Simulation summary

Task: estimate the DFT (r2SCAN) result for Cs12Rb3Au4 (space group Im-3m, No. 229).
Answer: optical transmission window width above the lowest-energy plasmon 0.00 eV, photon-energy span of the hyperbolic band 0.00 eV, chroma 35, L* colour parameter 49, colour coordinate a* 24 and CIE b* 25

Q: What does DFT (r2SCAN) give for La5S7 (space group C2/m, No. 12)?
A: The optical transmission window width above the lowest-energy plasmon is 1.05 eV, the photon-energy span of the hyperbolic band is 0.31 eV, the chroma is 4, the L* colour parameter is 50, the colour coordinate a* is -1 and the CIE b* is -4.

Q: What does DFT (r2SCAN) give for TiOF (space group P4/mmm, No. 123)?
A: The optical transmission window width above the lowest-energy plasmon is 1.91 eV, the photon-energy span of the hyperbolic band is 0.75 eV, the chroma is 27, the L* colour parameter is 75, the colour coordinate a* is 3 and the CIE b* is 27.

Task: estimate the r2SCAN+rVV10 result for Sr6Nb7O21 (space group R-3).
Answer: optical transmission window width above the lowest-energy plasmon 2.57 eV, photon-energy span of the hyperbolic band 0.00 eV, chroma 74, L* colour parameter 39, colour coordinate a* 69 and CIE b* 27

Task: estimate the DFT (r2SCAN) result for Ti4O3N (space group Pm-3m, No. 221).
Answer: optical transmission window width above the lowest-energy plasmon 0.72 eV, photon-energy span of the hyperbolic band 0.00 eV, chroma 4, L* colour parameter 93, colour coordinate a* -2 and CIE b* 3

Q: What does DFT (r2SCAN) give for La4GeTe3 (space group Cmmm)?
A: The optical transmission window width above the lowest-energy plasmon is 0.00 eV, the photon-energy span of the hyperbolic band is 0.00 eV, the chroma is 2, the L* colour parameter is 59, the colour coordinate a* is -1 and the CIE b* is 2.

Q: What does DFT (r2SCAN) give for CdGa5O8 (space group F-43m, No. 216)?
A: The optical transmission window width above the lowest-energy plasmon is 0.00 eV, the photon-energy span of the hyperbolic band is 0.00 eV, the chroma is 18, the L* colour parameter is 21, the colour coordinate a* is 17 and the CIE b* is -7.

Task: estimate the r2SCAN+rVV10 result for CuS2 (space group Pnnm, No. 58).
Answer: optical transmission window width above the lowest-energy plasmon 0.00 eV, photon-energy span of the hyperbolic band 0.00 eV, chroma 40, L* colour parameter 46, colour coordinate a* 39 and CIE b* -9

Task: estimate the DFT (r2SCAN) result for Th2CN (space group R-3m, No. 166).
Answer: optical transmission window width above the lowest-energy plasmon 0.01 eV, photon-energy span of the hyperbolic band 0.00 eV, chroma 18, L* colour parameter 62, colour coordinate a* -7 and CIE b* 17

Task: estimate the DFT (r2SCAN) result for MgHf3N4 (space group Pm-3m, No. 221).
Answer: optical transmission window width above the lowest-energy plasmon 1.01 eV, photon-energy span of the hyperbolic band 0.00 eV, chroma 41, L* colour parameter 75, colour coordinate a* -13 and CIE b* 39

Task: estimate the DFT (r2SCAN) result for Th2IrBr2 (space group R-3m).
Answer: optical transmission window width above the lowest-energy plasmon 0.00 eV, photon-energy span of the hyperbolic band 0.13 eV, chroma 5, L* colour parameter 55, colour coordinate a* 1 and CIE b* -5

Task: estimate the r2SCAN+rVV10 result for KBaAg2Te4 (space group I4mm, No. 107).
Answer: optical transmission window width above the lowest-energy plasmon 0.09 eV, photon-energy span of the hyperbolic band 1.70 eV, chroma 31, L* colour parameter 50, colour coordinate a* 31 and CIE b* -1